First-principles data

Within r2SCAN+SOC, Rb2ScInO4 (space group P-3m1) is found to have a spin-splitting energy ΔE (VB) of 0.00 meV, a valence-band spin-splitting coefficient α of 0.00 eV Å, a spin-splitting energy ΔE (CB) of 0.00 meV and a conduction-band spin-splitting constant α of 0.00 eV Å.
KFr$_2$As (space group P6$_3$/mmc) was studied in r2SCAN+SOC, where its spin-splitting energy ΔE (VB) equals 0.00 meV, its valence-band spin-splitting coefficient α equals 0.00 eV Å, its spin-splitting energy ΔE (CB) equals 0.00 meV and its conduction-band spin-splitting constant α equals 0.00 eV Å.
Within r2SCAN+SOC, LiK$_2$CsCl$_4$ (space group Cmcm) is found to have a spin-splitting energy ΔE (VB) of 0.00 meV, a valence-band spin-splitting coefficient α of 0.00 eV Å, a spin-splitting energy ΔE (CB) of 0.00 meV and a conduction-band spin-splitting constant α of 0.00 eV Å.
Within r2SCAN+SOC, In3ZrCl7 (space group Cm) is found to have a spin-splitting energy ΔE (VB) of 0.00 meV, a valence-band spin-splitting coefficient α of 0.08 eV Å and a spin-splitting energy ΔE (CB) of 3 meV.
Within r2SCAN+SOC, ScTlSb$_2$O$_8$ (space group Cmmm) is found to have a spin-splitting energy ΔE (VB) of 0.00 meV, a valence-band spin-splitting coefficient α of 0.00 eV Å, a spin-splitting energy ΔE (CB) of 0.00 meV and a conduction-band spin-splitting constant α of 0.00 eV Å.
Within r2SCAN+SOC, C3H10N2TeZn (space group Pbcm) is found to have a spin-splitting energy ΔE (VB) of 0.00 meV, a valence-band spin-splitting coefficient α of 0.00 eV Å, a spin-splitting energy ΔE (CB) of 0.00 meV and a conduction-band spin-splitting constant α of 0.00 eV Å.
Within r2SCAN+SOC, BaF$_2$ (space group P6$_3$/mmc) is found to have a spin-splitting energy ΔE (VB) of 0.00 meV, a valence-band spin-splitting coefficient α of 0.00 eV Å, a spin-splitting energy ΔE (CB) of 0.00 meV and a conduction-band spin-splitting constant α of 0.00 eV Å.
ZrRuI6 (space group P31m) was studied in r2SCAN+SOC, where its spin-splitting energy ΔE (VB) equals 31 meV, its valence-band spin-splitting coefficient α equals 0.10 eV Å and its spin-splitting energy ΔE (CB) equals 0.00 meV.